DFT (r2SCAN) gives a P-on-O substitution in rhombohedral Rb₃WO₃F₃ (space group R3, No. 146) (substituted fraction x = 1/9) a substitution energy of 5.54 eV. hybrid DFT (HSE06) predicts that F substituting for O (next to 1 Fe and 1 Mn) in Sr3MnFeO7 (space group I4mm) (1 in 28) (remark: doubtful: the cell isn't fully relaxed) has a D(E) averaged from about 0.4 eV below to about 0.4 eV above EF of 0.037 states/eV per atom, a DOS spin polarization near EF of 90.52 %, a M_tot per cell of 29 μB and a maximum atom-resolved spin moment of 3.977 μB. HSE06+D3(BJ) gives an ultrathin sheet of rhombohedral HfTiSnS₆ (space group R3, No. 146) (number of layers: 1) (remark: doubtful: it includes the strain energy of another functional's geometry) a formation energy per atom of -1.15 eV/atom. DFT (PBEsol) gives monoclinic Na₄GaI₅ (space group C2/m, No. 12) a bulk modulus of 18 GPa. MACE-MPA-0 (machine-learned potential) gives tetragonal MgYScPd₃ (space group I4/mmm, No. 139) a transverse sound velocity vt of the polycrystalline aggregate of 2.017 km s⁻¹ and a Debye temperature from elastic constants of 254.0 K. r2SCAN+SOC predicts that orthorhombic NbPt₂ (space group Immm, No. 71) has a D(E) averaged from about 0.4 eV below to about 0.4 eV above EF of 0.546 states/eV per atom. DFT (r2SCAN) gives orthorhombic TiTa₂Ge₆ (space group C222, No. 21) a formation energy per atom of -0.28 eV/atom. WC gives Pb substituting for Ag in a sheet of AgAuCl4 (1 in 6) a WF of 5.96 eV. RS-DDH predicts that a C-on-N substitution (next to 2 Ge and 2 Si) in orthorhombic SnGe₂Si₃N₈ (space group Imm2, No. 44) (substituted fraction x = 1/16) (remark: doubtful: the run may have ended in a false, metastable or unconverged electronic or spin state) has a theoretical width of the largest electronic gap close to EF of 2.102 eV, a M_tot per cell of 0.001 μB and a maximum atom-resolved spin moment of 0.001 μB. hybrid DFT (HSE06) predicts that Sc substituting for Ba in 2H-BaNiO3 (space group P63/mmc) (1 in 6) (remark: doubtful: the result may have an error that comes from the set-up or the analysis) has a mean distance between the dopant and its 12 nearest neighbours of 2.795 Å. DFT (PBEsol) predicts that the (101) facet of tetragonal VWGe₄ (space group P4/mmm, No. 123) (9.1 Å thick) has a WF of 4.88 eV. DFT (LDA) predicts that Sn substituting for Si in HfWSi (space group Pnma) (1 in 8) has a D(E) averaged from about 0.4 eV below to about 0.4 eV above EF of 0.416 states/eV per atom. hybrid DFT (HSE06) gives the (100) facet of tetragonal LaPdNiSb₂ (space group P4/nmm, No. 129) (6.8 Å thick) (remark: doubtful: it includes the strain energy of another functional's geometry) a surface energy γ of 0.92 J/m^2. DFT (PBEsol) predicts that tetragonal LaPd₂SbP (space group P4/nmm, No. 129) (remark: without LO-TO splitting) has a maximum zone-center phonon frequency (no LO-TO splitting) of 303 cm⁻¹. DFT (PBEsol) predicts that a neutral vacant vanadium site in hexagonal Nb₃V₂N₅ (space group P6̄m2, No. 187) (supercell size: 40 atoms) has a D(E) averaged from about 0.4 eV below to about 0.4 eV above EF of 0.306 states/eV per atom, a DOS spin polarization near EF of 7.49 %, a M_tot per cell of 0.974 μB and a maximum atom-resolved spin moment of 0.232 μB. SOGGA predicts that the (010) surface of ScBi2S4Cl (space group C2/m) (9.8 Å film) has an ionization potential (IP) of 5.69 eV.